Computed values

r2SCAN+rVV10 with HSE06 band edges gives Nb on Mo's site in MoSeS (P-3m1) (remark: further charges may be stable) an acceptor level (0/1-) above Ev of 0.09 eV and an acceptor level (0/1-) below Ec of 1.17 eV.

r2SCAN+U gives a neutral O vacancy in La3Ni2O7 (Cmcm) (site 4c at 0 0.69 0.25, O-rich) an energy of formation with atoms fixed at their unrelaxed positions of 3.52 eV and a change in net magnetic moment of 2 μ_B.

r2SCAN+U predicts that a monoclinic lanthanum nickel manganite(010) slab (#14) (terminated by 2 O, with La₂NiMnO₂ beneath) has an occupied surface-state energy referenced to the valence band top of 0.13 eV, an offset of the empty surface band minimum below the bulk CBM of 0.42 eV and a direction-averaged surface stress (tensile positive) of 0.8 N/m.

r2SCAN+rVV10 gives C14H9LaN2O10 (P-1) an energy of exfoliation of 23.4 meV Å⁻², an energy of exfoliation of 37 meV/atom, a monolayer ionization potential of 6.82 eV and an electron affinity (EA) of a single layer of 3.84 eV.

r2SCAN with HSE06 band edges gives an O self-interstitial in monoclinic pentabismuth heptaoxide nitrate (#14) (equilibrated with the crystal's decomposition phases) (remark: further charges may be stable) a formation energy (charge 0, Fermi level at VBM) of 1.01 eV and a formation energy (charge -2, Fermi level at VBM) of 4.35 eV.

HSE06 gives a statistically disordered mixed crystal of Lu₁.₅Sc₀.₅Si₂O₇ (#12) a calculated band-gap energy (incl. SOC) of 6.51 eV, a calculated band-gap bowing of 0.07 eV and a bowing parameter b (with SOC) of 0.19 eV.

HSE06 gives a monoclinic yttrium metaphosphate(101̄) slab (#11) (terminated by 2 O, with 2 O beneath, from the bulk band edges) an ionization energy of 9.63 eV.

HSE06 predicts that a defect pair of a N-for-S substitution and a Re-for-Mo substitution in 2H-molybdenum disulphide (#194) (remark: shallow levels aren't counted) has a charge state with the lowest formation energy at every EF in the gap of 0 e.

r2SCAN gives a tetragonal Ga₂GeSe(101) slab (#122) (terminated by a half layer of Ga, with Se beneath, from the bulk band edges) an electron affinity of 4.21 eV.

r2SCAN gives an orthorhombic Sn₃Ti₂(100) slab (#64) (TiSn₂-terminated, with TiSn beneath) a vacuum work function of 3.97 eV.

HSE06 predicts that F on Te's site in LaSb3Te6 (P21/m) (site 2e at 0.6 0.25 0.92) (remark: further charges may be stable) has a transition level (1+/1-) above Ev of 0.47 eV and a transition level (1+/1-) below Ec of 0.37 eV.

r2SCAN gives the (11-20) surface of Zn4Se3S (R3m) (ending in Zn4Se3S over Zn4Se3S) a calculated forbidden gap width at the crystal surface of 1.91 eV.